{"compound": "K4Ag2SbAs", "space_group": "Amm2", "method": "GGA-PBE", "directionally averaged hole effective mass (harmonic mean) [m0]": 1.470, "arithmetic mean of the Voigt and Reuss shear moduli [GPa]": 9.10, "modulus of elasticity (Hill average) [GPa]": 23.44, "maximum phonon frequency at Γ (simulation cell) [cm⁻¹]": 201.9, "excess enthalpy over a mechanical mixture of Cmcm K₂AgAs and Cmcm K₂AgSb [meV atom⁻¹]": 2.681, "VRH Poisson's ratio": 0.288}
{"compound": "AlScY₂N₄", "space_group": "Cm, monoclinic", "method": "GGA-PBE", "directionally averaged hole effective mass (harmonic mean) [m0]": 0.676, "arithmetic mean of the Voigt and Reuss shear moduli [GPa]": 46.49, "modulus of elasticity (Hill average) [GPa]": 122.4, "maximum phonon frequency at Γ (simulation cell) [cm⁻¹]": 677.0, "VRH Poisson's ratio": 0.317, "longitudinal wave velocity of the polycrystalline aggregate [km s⁻¹]": 6.447}
{"compound": "Al₄CdMgO₈", "space_group": "F4̄3m, cubic", "method": "GGA-PBEsol", "directionally averaged hole effective mass (harmonic mean) [m0]": 1.068}
{"compound": "WMo3S5Se3", "space_group": "Pm", "method": "LDA", "directionally averaged hole effective mass (harmonic mean) [m0]": 0.869}
{"compound": "Ga₄Se₃S", "space_group": "Cm, monoclinic", "system": "2D sheet, 1-layer slab", "method": "GLLB-SC", "directionally averaged hole effective mass (harmonic mean) [m0]": 3.006}
{"compound": "Sn₃K₈SiO₁₂", "space_group": "Pm, monoclinic", "method": "r²SCAN", "remark": "doubtful", "directionally averaged hole effective mass (harmonic mean) [m0]": 3.172}
{"compound": "Pb₄S₂SeTe", "space_group": "P2/m, monoclinic", "method": "GGA-PBE", "remark": "doubtful", "directionally averaged hole effective mass (harmonic mean) [m0]": 0.131}
{"compound": "Hf3ZrS8", "system": "sheet", "method": "GGA-PBE", "directionally averaged hole effective mass (harmonic mean) [m0]": 0.259}
{"compound": "LiPbOI", "space_group": "C2/m", "method": "GGA-PBE", "remark": "doubtful", "directionally averaged hole effective mass (harmonic mean) [m0]": 2.116}
{"compound": "Sn₄S₅Se₃", "space_group": "Pm, monoclinic", "method": "PBE+D3(BJ)", "directionally averaged hole effective mass (harmonic mean) [m0]": 0.799}
{"compound": "HfZnO₃", "space_group": "R3c, rhombohedral", "method": "GGA-PBE", "directionally averaged hole effective mass (harmonic mean) [m0]": 2.710}
{"compound": "LiNa₃Br₂Cl₂", "space_group": "Cmm2, orthorhombic", "method": "GGA-PBEsol", "remark": "doubtful", "directionally averaged hole effective mass (harmonic mean) [m0]": 2.911}
{"compound": "3R-MoS₂", "space_group": "R3m, rhombohedral", "system": "2D sheet, 1-layer slab", "method": "LAK", "remark": "doubtful", "directionally averaged hole effective mass (harmonic mean) [m0]": 2.997}
{"compound": "BiSbTe3", "space_group": "C2/m", "method": "GLLB-SC", "directionally averaged hole effective mass (harmonic mean) [m0]": 0.144, "experiment": "BiSbTe3 (R-3m): hole mass 0.14 m_e (single crystal, cyclotron mass, p-type metallic sample, Shubnikov-de Haas oscillations)"}
{"compound": "Si2SnC", "space_group": "P31m", "method": "r²SCAN", "directionally averaged hole effective mass (harmonic mean) [m0]": 0.274, "arithmetic mean of the Voigt and Reuss shear moduli [GPa]": 77.41, "modulus of elasticity (Hill average) [GPa]": 188.7, "c11 [GPa]": 224.5, "c12 [GPa]": 63.15, "c13 [GPa]": 47.27}
{"compound": "LiNa₇B₄O₁₀", "space_group": "P1, triclinic", "method": "GGA-PBE", "remark": "doubtful", "directionally averaged hole effective mass (harmonic mean) [m0]": 6.719}